First-principles data

## Ca2Ir4ZnGe3 (C222), Sb_Ge center (5-fold site), 1 of 9 replaced
DFT-HSE06 results
density of states within about 0.4 eV of the Fermi energy: 0.308 states/eV per atom

## (010) Sr3SSe2 surface (Immm), d_slab = 6.1 Å
GW (G0W0 from r²SCAN) results
calculated min. direct gap: 4.728 eV

## ordered W0.875Mo0.125N (P2), Va_W[0] center (site 4 of 4), 32-atom supercell, elemental reference states
SOGGA results
remark: doubtful: it includes the strain energy of another functional's geometry
defect formation enthalpy ΔH_f: -1.79 eV

## BaCoF6 (R-3m), neutral Co vacancy, 32-atom cell
DFT-r2SCAN results
remark: doubtful: the run may have ended in a false, metastable or unconverged electronic or spin state
calculated width of the largest electronic gap close to E_F: 1.259 eV
calculated gap between the highest occupied and lowest unoccupied levels: 0.000 eV

## (001) HfZrSn surface (P4/nmm), d_slab = 7.9 Å
DFT-r2SCAN results
nearest-neighbor distance averaged over all atoms: 2.932 Å
separation of the film's two opposite outermost atomic planes: 4.741 Å
minimum nearest-neighbour distance: 2.932 Å

## ordered Zr0.5Ti0.5MoC2 (C2/m)
DFT-r2SCAN results
cell volume per atom: 10.9 Å^3/atom

## Sb2Te5 (C2/m), 2D slab, 1L
rVV10 results
calculated E_gap: 0.85 eV

## NaSe2 (I-42d), Te substituting for Se (4-fold site), 1 in 32
vdW-DF-cx results
calculated width of the largest electronic gap close to E_F: 1.176 eV
calculated gap between the highest occupied and lowest unoccupied levels: 1.176 eV

## Ru4Ir5 (I4/mmm), Va_Ir[0] center (next to 6 Ir and 6 Ru), Ru-rich limit, 27-atom supercell
DFT-r2SCAN results
remark: doubtful
defect formation enthalpy ΔH_f: 2.58 eV

## β-Al2TiO5 (Cmcm), Sn substituting for Ti, 1 in 6
r²SCAN+rVV10 results
substitution energy: 4.97 eV

## RbMgMnCl6 (C2)
r²SCAN+rVV10 results
remark: doubtful
electron effective mass: 4.75 m_0

## Yb2MnSe4 (I41/amd), Cr_Mn center, 1 of 4 replaced
DFT-r2SCAN results
remark: 4f moments left out
density of states within about 0.4 eV of the Fermi energy: 0.092 states/eV per atom
spin polarization around the Fermi energy: 99.99 %
net μ_spin per cell: 19 μB
largest on-site spin moment: 4.429 μB

## Ti2V2N (P4/mmm)
PBEsol+DMFT results
largest long-lived d-shell local moment in the paramagnetic state: 0.618 μB
largest instantaneous d-shell magnetic moment: 2.124 μB
quasiparticle mass renormalization: 1.427

## PdRh3Ni4As2P2 (I4mm)
DFT-PBEsol results
density of states within about 0.4 eV of the Fermi energy: 0.360 states/eV per atom
polycrystalline shear modulus in the Voigt-Reuss-Hill approximation: 69.25 GPa
Young's modulus E in the Hill approximation: 188.0 GPa
highest Γ-point phonon frequency of the simulation cell: 437.3 1/cm
enthalpy of mixing ΔH_mix from the P4mm end members Rh2Ni2AsP and Pd2Ni2AsP: 0.299 meV per atom
ν_VRH: 0.357

## CaCu2O3 (Pmmn), Sr substituting for Ca, 1 in 8
DFT-HSE06 results
remark: doubtful: it relaxed to a cell whose proportions differ from the given one's by over 8%
density of states within about 0.4 eV of the Fermi energy: 0.128 states/eV per atom

## orthorhombic calcium metagermanate perovskite
r²SCANh results
calculated width of the largest electronic gap close to E_F: 3.827 eV
calculated gap between the highest occupied and lowest unoccupied levels: 3.827 eV